Calculated properties

Calculations on Al2S2Se2Zn (P2) with LDA+U (remark: doubtful) yield a hole mass (harmonic mean over directions) of 0.473 m_e.
Calculations on Ag5Ba2BiS4Se2 (C2/m) with r2SCAN yield a hole mass (harmonic mean over directions) of 1.002 m_e, a highest zone-centre vibration of the computed cell of 301.6 cm⁻¹ and an energy of mixing from Ba2Ag5BiS6 and Ba2Ag5BiSe6 in the C2/m structure of 3.911 meV/atom.
With HISS+SOC, we obtain for ClHgIO2PbSr (Cm) (remark: doubtful) a hole mass (harmonic mean over directions) of 0.989 m_e.
Calculations on Mg2Pb5S4Se3 (R3m) with r2SCAN yield a hole mass (harmonic mean over directions) of 0.214 m_e.
Calculations on Ba2Mg4SSe5 (C2) with PBEsol yield a hole mass (harmonic mean over directions) of 0.388 m_e, a shear modulus (Hill average) of 26.63 GPa, a Young's modulus (Hill average) of 67.80 GPa, a highest zone-centre vibration of the computed cell of 294.6 cm⁻¹, an energy of mixing from BaMg2S3 and BaMg2Se3 in the Immm structure of 0.306 meV/atom and a Poisson's ratio (Hill average) of 0.273.
Calculations on HgNa2P2Rb2 (R-3m) with r2SCAN (remark: doubtful) yield a hole mass (harmonic mean over directions) of 1.223 m_e.
With PBEsol, we obtain for F8Na6Sr (R-3) (remark: doubtful) a hole mass (harmonic mean over directions) of 2.688 m_e.
Calculations on I3NaV (P63/mmc) with r2SCAN (remark: not the ground state; doubtful) yield a hole mass (harmonic mean over directions) of 4.070 m_e.
Calculations on CaMg2O8P2 (P-3) with r2SCAN (remark: doubtful) yield a hole mass (harmonic mean over directions) of 4.108 m_e.
Calculations on Al4SbPBi2 (I-4) with PBEsol yield a hole mass (harmonic mean over directions) of 0.150 m_e.
Calculations on O6SbSr2Y (C2/m) with TASK (remark: doubtful) yield a hole mass (harmonic mean over directions) of 2.251 m_e.
With r2SCAN, we obtain for Fr2SSe2 (Cmc21) (remark: doubtful) a hole mass (harmonic mean over directions) of 3.982 m_e.
With HSEsol, we obtain for Cd2Rb2SnTe4 (C2/m) (remark: doubtful) a hole mass (harmonic mean over directions) of 0.639 m_e.
With WC, we obtain for CsRbTe (F-43m) (remark: doubtful) a hole mass (harmonic mean over directions) of 1.918 m_e.
Calculations on CsN4RbV2 (F-43m) with PBEsol (remark: doubtful) yield a hole mass (harmonic mean over directions) of 0.252 m_e.
Calculations on Al3Ga2InP6 (P3m1) with optB88-vdW yield a hole mass (harmonic mean over directions) of 0.359 m_e.
With LDA+U, we obtain for BrCdCl5Fr2Mn (Cm) (remark: doubtful) a hole mass (harmonic mean over directions) of 1.876 m_e.
With WC, we obtain for KNa2P (Fm-3m) a hole mass (harmonic mean over directions) of 0.313 m_e.
Calculations on AlN3Sc2 (P21/m) with PBEsol yield a hole mass (harmonic mean over directions) of 0.424 m_e, a shear modulus (Hill average) of 155.0 GPa, a Young's modulus (Hill average) of 377.3 GPa, a Poisson's ratio (Hill average) of 0.217 and a longitudinal speed of sound in a polycrystal of 10.01 km/s.
With mTASK, we obtain for PtS3Se3Sn2 (Cm) a hole mass (harmonic mean over directions) of 0.693 m_e.
Calculations on H4KPd2Rb3 (Amm2) with rev-vdW-DF2 yield a hole mass (harmonic mean over directions) of 1.685 m_e.
Calculations on CaMg3Sb2N6 (P1) with LDA (remark: doubtful) yield a hole mass (harmonic mean over directions) of 3.362 m_e.
Calculations on Bi2GaInS2 (Cm) with r2SCAN+D3(BJ) yield a hole mass (harmonic mean over directions) of 0.224 m_e.
Calculations on KTl2NbSe4 (I-42m) with rMGGAC yield a hole mass (harmonic mean over directions) of 0.575 m_e.